Compound	Symmetry	System	Method	Result
MgPb7S8	C2/m	-	PET-OMAD-S (machine-learned potential)	shear modulus (Hill average) 26.01 GPa; Young's modulus (Hill average) 66.93 GPa; highest zone-centre vibration of the computed cell 246.6 cm⁻¹; Poisson's ratio (Hill average) 0.287; longitudinal speed of sound in a polycrystal 3.461 km/s; transverse speed of sound in a polycrystal 1.892 km/s
ordered InP0.5As0.5 (010) surface	Cm	10.6 Å film	hybrid DFT (HSE06)	calculated band gap 1.51 eV
CaGaBSnO6	R3	-	SevenNet-0 (machine-learned potential)	elastic Debye temperature 437.9 K
Au2GaTe3 (010) surface	Cc	6.6 Å film	WC	density of states within about 0.2 eV of the Fermi level 0.539 states/eV per atom